lanthanum zinc oxide (La4Zn2O) (space group I4/mmm) was studied in DFT (PBEsol), where its lowest ω_opt(Γ) (< 0 if imaginary) equals 51.78 cm⁻¹, its ρab (phonon-limited, 300 K) equals 42.05 uOhm cm, its e-ph resistivity at room temperature (I ∥ c) equals 56.98 uOhm cm, its electron-phonon interaction constant lambda equals 0.371 and its electron mean free path at room temperature equals 4.794 nm. ordered Si0.5Ge0.5 (space group P3m1) (+4.5% biaxial strain in the (0001) plane, other dimensions held) was studied in hybrid DFT (HSE06), where its calculated smallest direct gap equals 0.512 eV, its strain energy equals 53.90 meV per atom and its average in-plane stress (tensile positive) equals 8.095 GPa. Within vdW-DF, LaAgNiZn (space group R3m) is found to have a lowest ω_opt(Γ) (< 0 if imaginary) of 67.17 cm⁻¹. LuInSi2O7 (space group C2) was studied in DFT (r2SCAN), where its E_form equals -2.99 eV per atom. Within HISS, francium cadmium hydride (Fr2CdH4) (space group I4/mmm) (+5.4% shear strain between [001] and [110]) is found to have a calculated band gap of 2.57 eV. Within DD-RSH-CAM, MgHfO3 (space group R-3) is found to have a calculated band gap of 8.42 eV. CuAu-ordered copper aluminum diselenide (+0.8% uniaxial strain along [110]) was studied in PET-MAD-S 1.6+D3(BJ) (machine-learned potential), where its lowest ω_opt(Γ) (< 0 if imaginary) equals 70.10 cm⁻¹. the Nb-Mn-Ru-Ir compound NbMnRuIr (space group F-43m) was studied in DFT (PBEsol) (remark: without LO-TO splitting), where its highest-frequency Γ mode without LO–TO splitting equals 229 cm⁻¹. ordered Ga2.5Al0.5NP2 (space group P3m1) (+1.6% biaxial strain in the (11-20) plane) was studied in SG4, where its strain energy equals 5.148 meV per atom and its average in-plane stress (tensile positive) equals 3.075 GPa. ordered AlAs0.5Sb0.5 (space group P-4m2) (+2.4% biaxial strain in the (001) plane, other dimensions held) was studied in SCAN+rVV10, where its strain energy equals 12.99 meV per atom and its average in-plane stress (tensile positive) equals 3.220 GPa. Within hybrid DFT (HSE06), the Zr-Ag-Al compound Zr2AgAl (space group P4/mmm) (remark: without LO-TO splitting) is found to have a highest-frequency Γ mode without LO–TO splitting of 301 cm⁻¹. Within DD-PBE0, AlSiCN (space group P3m1) (at 8 GPa) is found to have a calculated band gap of 4.61 eV.